Calculated properties

Task: estimate the MACE-MPA-0 (machine-learned potential) result for Sr2GaSbP in P21/m.
Answer: heat of formation -0.84 eV atom⁻¹

Task: estimate the r²SCAN+SOC result for a (100) slab of V$_{5}$Mo$_{7}$ in C2/m (12.9 Å thick film) (remark: doubtful: it includes the strain energy of another functional's geometry).
Answer: surface energy γ 3.01 J/m2

Task: estimate the r²SCAN-L result for ScAu in Pm-3m.
Answer: electronic DOS in a window of about ±0.4 eV centered on the Fermi energy 0.818 states/eV per atom

Q: What does r2SCAN meta-GGA give for Y$_{4}$PtGa$_{3}$ in Cm?
A: The electronic DOS in a window of about ±0.4 eV centered on the Fermi energy is 0.693 states/eV per atom.

Q: What does DFT-LDA give for a (100) slab of YBO$_{2}$Se in Cmc2$_{1}$ (5.6 Å thick film)?
A: The electron affinity χ is 2.53 eV.

Q: What does r2SCAN meta-GGA give for the point defect Zn$_\text{Au}$ in Pd$_{2}$NiAu in P4/mmm (1-in-8 replacement)?
A: The electronic DOS in a window of about ±0.4 eV centered on the Fermi energy is 0.775 states/eV per atom, the total spin magnetic moment of the cell is 11.67 Bohr magnetons and the highest spin magnetic moment among all atomic sites is 1.027 Bohr magnetons.

Task: estimate the HSE06 hybrid DFT result for the (10-10) surface of Ca2Pd6As3 in P-62m (6.3 Å film).
Answer: computed energy band gap 0.00 eV

Task: estimate the vdW-DF3-opt1 result for Zr2Ti2C3N in R-3m.
Answer: electronic DOS in a window of about ±0.2 eV centered on the Fermi energy 0.245 states/eV per atom